Simulation summary

Lu2TeS (#166) by PET-OMat-S (machine-learned potential) -> stiffness matrix element C44 57.29 GPa, Poisson's ratio (Hill) 0.305, polycrystalline longitudinal sound velocity 3.748 km s⁻¹, S-wave velocity of the polycrystalline material 1.987 km s⁻¹, Debye temperature ΘD from the average sound velocity 231.2 K
Be2CuScTe4 (I-42m) by SevenNet-l3i5 (machine-learned potential) -> stiffness matrix element C44 22.28 GPa, Poisson's ratio (Hill) 0.338, polycrystalline longitudinal sound velocity 3.721 km s⁻¹, S-wave velocity of the polycrystalline material 1.842 km s⁻¹, Debye temperature ΘD from the average sound velocity 205.1 K
IrAgCo4Ti2 (#123) by MACE-MPA-0 (machine-learned potential) -> stiffness matrix element C44 131.7 GPa, Poisson's ratio (Hill) 0.305, polycrystalline longitudinal sound velocity 5.696 km s⁻¹, S-wave velocity of the polycrystalline material 3.018 km s⁻¹, Debye temperature ΘD from the average sound velocity 428.0 K
Mg3Pd4Sn2 (P-3m1) by PET-MAD-S 1.6 (machine-learned potential) -> stiffness matrix element C44 29.65 GPa, Poisson's ratio (Hill) 0.355, polycrystalline longitudinal sound velocity 4.133 km s⁻¹, S-wave velocity of the polycrystalline material 1.960 km s⁻¹, Debye temperature ΘD from the average sound velocity 255.3 K
Pt7Ta6 (#166) by PET-OMat-S (machine-learned potential) -> stiffness matrix element C44 14.26 GPa, Poisson's ratio (Hill) 0.392, polycrystalline longitudinal sound velocity 4.081 km s⁻¹, S-wave velocity of the polycrystalline material 1.723 km s⁻¹, Debye temperature ΘD from the average sound velocity 226.0 K
SnNi5Mg (#123) by PET-OMat-S (machine-learned potential) -> stiffness matrix element C44 66.39 GPa, Poisson's ratio (Hill) 0.350
TaVGe (I4/mmm) by SevenNet-l3i5 (machine-learned potential) -> stiffness matrix element C44 60.07 GPa, Poisson's ratio (Hill) 0.404
NiPd2Cu2Co3 (#115) by MACE-MPA-0 (machine-learned potential) -> stiffness matrix element C44 97.27 GPa, Poisson's ratio (Hill) 0.308, polycrystalline longitudinal sound velocity 5.083 km s⁻¹, S-wave velocity of the polycrystalline material 2.680 km s⁻¹, Debye temperature ΘD from the average sound velocity 385.2 K
KOH (R3m) by SevenNet-l3i5 (machine-learned potential) (remark: doubtful: the cell is unstable against strain in DFT) -> stiffness matrix element C44 14.25 GPa, Poisson's ratio (Hill) 0.348
Al3Cu8CoTi4 (#123) by PET-OMat-S (machine-learned potential) -> stiffness matrix element C44 93.06 GPa, Poisson's ratio (Hill) 0.365, polycrystalline longitudinal sound velocity 5.254 km s⁻¹, S-wave velocity of the polycrystalline material 2.423 km s⁻¹, Debye temperature ΘD from the average sound velocity 340.5 K
Pd2NiIn (P4/mmm) by MACE-MPA-0 (machine-learned potential) -> stiffness matrix element C44 74.87 GPa, Poisson's ratio (Hill) 0.320, polycrystalline longitudinal sound velocity 4.382 km s⁻¹, S-wave velocity of the polycrystalline material 2.255 km s⁻¹, Debye temperature ΘD from the average sound velocity 301.7 K
CaLa2O4 (Fd-3m) by DFT-PBEsol -> stiffness matrix element C44 40.24 GPa, Poisson's ratio (Hill) 0.333, polycrystalline longitudinal sound velocity 5.393 km s⁻¹, S-wave velocity of the polycrystalline material 2.696 km s⁻¹, Debye temperature ΘD from the average sound velocity 342.2 K
ZnMo8 (#139) by PET-OMat-S (machine-learned potential) -> stiffness matrix element C44 77.24 GPa, Poisson's ratio (Hill) 0.340, polycrystalline longitudinal sound velocity 5.701 km s⁻¹, S-wave velocity of the polycrystalline material 2.807 km s⁻¹, Debye temperature ΘD from the average sound velocity 375.2 K
Al4ZnSb4S (#160) by SevenNet-0 (machine-learned potential) -> stiffness matrix element C44 15.85 GPa, Poisson's ratio (Hill) 0.337, polycrystalline longitudinal sound velocity 4.195 km s⁻¹, S-wave velocity of the polycrystalline material 2.080 km s⁻¹, Debye temperature ΘD from the average sound velocity 227.9 K
Cd3BeS2Se2 (#160) by PET-MAD-S 1.6+D3(BJ) (machine-learned potential) -> stiffness matrix element C44 15.57 GPa, Poisson's ratio (Hill) 0.362, polycrystalline longitudinal sound velocity 4.117 km s⁻¹, S-wave velocity of the polycrystalline material 1.916 km s⁻¹, Debye temperature ΘD from the average sound velocity 223.7 K
Ir4VSc3 (#166) by SevenNet-0 (machine-learned potential) -> stiffness matrix element C44 25.39 GPa, Poisson's ratio (Hill) 0.429, polycrystalline longitudinal sound velocity 4.145 km s⁻¹, S-wave velocity of the polycrystalline material 1.463 km s⁻¹, Debye temperature ΘD from the average sound velocity 196.2 K
Sn4SSe2Te (#123) by DFT-PBEsol -> stiffness matrix element C44 15.22 GPa, Poisson's ratio (Hill) 0.272, polycrystalline longitudinal sound velocity 3.901 km s⁻¹, S-wave velocity of the polycrystalline material 2.182 km s⁻¹, Debye temperature ΘD from the average sound velocity 241.1 K
CaVAsO6 (P312) by PET-MAD-S 1.6 (machine-learned potential) -> stiffness matrix element C44 45.55 GPa, Poisson's ratio (Hill) 0.305, polycrystalline longitudinal sound velocity 6.900 km s⁻¹, S-wave velocity of the polycrystalline material 3.656 km s⁻¹, Debye temperature ΘD from the average sound velocity 536.5 K
Sc2TeS (#123), with the lattice vectors of Sc2TeSe by PET-OMAD-S (machine-learned potential) -> stiffness matrix element C44 22.61 GPa, Poisson's ratio (Hill) 0.268, polycrystalline longitudinal sound velocity 5.041 km s⁻¹, S-wave velocity of the polycrystalline material 2.839 km s⁻¹, Debye temperature ΘD from the average sound velocity 335.0 K
NaCuHgSiS4 (I-4) by PET-OMat-S+D3(BJ) (machine-learned potential) -> stiffness matrix element C44 18.95 GPa, Poisson's ratio (Hill) 0.371, polycrystalline longitudinal sound velocity 4.297 km s⁻¹, S-wave velocity of the polycrystalline material 1.944 km s⁻¹, Debye temperature ΘD from the average sound velocity 236.0 K
Zn3MgTe4 (#215) by DFT-HSE06 -> stiffness matrix element C44 27.01 GPa, Poisson's ratio (Hill) 0.301, polycrystalline longitudinal sound velocity 3.778 km s⁻¹, S-wave velocity of the polycrystalline material 2.016 km s⁻¹, Debye temperature ΘD from the average sound velocity 215.3 K
Ni4MnV5 (#123) by DFT-PBEsol -> stiffness matrix element C44 98.88 GPa, maximum local spin moment 1.392 μ_B
ZnHg3Te4 (#160) by DFT-PBEsol -> stiffness matrix element C44 13.88 GPa, Poisson's ratio (Hill) 0.341, polycrystalline longitudinal sound velocity 2.933 km s⁻¹, S-wave velocity of the polycrystalline material 1.441 km s⁻¹, Debye temperature ΘD from the average sound velocity 150.3 K
Ca3Cu3As2Sb (P-62m) by MACE-MPA-0 (machine-learned potential) -> stiffness matrix element C44 45.01 GPa, Poisson's ratio (Hill) 0.256, polycrystalline longitudinal sound velocity 4.531 km s⁻¹, S-wave velocity of the polycrystalline material 2.595 km s⁻¹, Debye temperature ΘD from the average sound velocity 315.7 K
Zn3Hg4MgTe8 (#156) by PET-MAD-S 1.6 (machine-learned potential) -> stiffness matrix element C44 11.49 GPa, Poisson's ratio (Hill) 0.343, polycrystalline longitudinal sound velocity 3.047 km s⁻¹, S-wave velocity of the polycrystalline material 1.490 km s⁻¹, Debye temperature ΘD from the average sound velocity 156.0 K
PdMo8 (#139) by EAM (force field) -> stiffness matrix element C44 108.5 GPa, Poisson's ratio (Hill) 0.297, polycrystalline longitudinal sound velocity 6.161 km s⁻¹, S-wave velocity of the polycrystalline material 3.310 km s⁻¹, Debye temperature ΘD from the average sound velocity 439.2 K
FePt8 (I4/mmm) by EAM (force field) -> stiffness matrix element C44 92.22 GPa, Poisson's ratio (Hill) 0.382, polycrystalline longitudinal sound velocity 4.315 km s⁻¹, S-wave velocity of the polycrystalline material 1.885 km s⁻¹, Debye temperature ΘD from the average sound velocity 259.7 K
Ti8Pb (I4/mmm) by PET-MAD-S 1.6 (machine-learned potential) -> stiffness matrix element C44 74.16 GPa, Poisson's ratio (Hill) 0.301, polycrystalline longitudinal sound velocity 5.092 km s⁻¹, S-wave velocity of the polycrystalline material 2.717 km s⁻¹, Debye temperature ΘD from the average sound velocity 344.3 K
Ni8Co (#139) by EAM (force field) -> stiffness matrix element C44 122.0 GPa, Poisson's ratio (Hill) 0.299, polycrystalline longitudinal sound velocity 5.708 km s⁻¹, S-wave velocity of the polycrystalline material 3.054 km s⁻¹, Debye temperature ΘD from the average sound velocity 457.7 K
CoPbBaGe2 (#107) by SevenNet-l3i5 (machine-learned potential) -> stiffness matrix element C44 19.02 GPa, Poisson's ratio (Hill) 0.343, polycrystalline longitudinal sound velocity 3.378 km s⁻¹, S-wave velocity of the polycrystalline material 1.650 km s⁻¹, Debye temperature ΘD from the average sound velocity 192.9 K
V2Ce (#191), with the lattice vectors of LuV2 by SevenNet-l3i5 (machine-learned potential) -> stiffness matrix element C44 18.24 GPa, Poisson's ratio (Hill) 0.338, polycrystalline longitudinal sound velocity 3.244 km s⁻¹, S-wave velocity of the polycrystalline material 1.604 km s⁻¹, Debye temperature ΘD from the average sound velocity 202.9 K
ZrNbMnFe (F-43m) by DFT-r2SCAN -> stiffness matrix element C44 61.60 GPa, Poisson's ratio (Hill) 0.307, polycrystalline longitudinal sound velocity 6.162 km s⁻¹, S-wave velocity of the polycrystalline material 3.250 km s⁻¹, Debye temperature ΘD from the average sound velocity 439.6 K